Computed values

At the DFT-r2SCAN level, the (10-1) face of monoclinic Zr5TiN6 (space group C2/m) shows a surface energy of 1.54 J/m².
At the DFT-r2SCAN level, the (114) face of tetragonal FePd7 (space group I4/mmm) shows a work function of 5.03 eV.
According to Boltzmann equation in PBEsol, Ba3Al3N5 (space group P-1) (temperature: 300) has a mean lattice thermal conductivity at 300 K by the Boltzmann equation in PBEsol of 3.72 W/(m K), a lattice thermal conductivity in its worst direction at 300 K by the Boltzmann equation in PBEsol of 3.27 W/(m K), a ratio of the best direction's lattice thermal conductivity to the worst's at 300 K by the Boltzmann equation in PBEsol of 1.31, a mean width of the phonons, as a share of their frequency, at 300 K by the Boltzmann equation in PBEsol of 1.50 % and a share of the lattice thermal conductivity that is tunnelling between modes at 300 K by the Boltzmann equation in PBEsol of 9.00 %.
At the r2SCAN+rVV10 level, Mg7Au2In (space group P4/mmm) shows a formation energy of -0.26 eV per atom.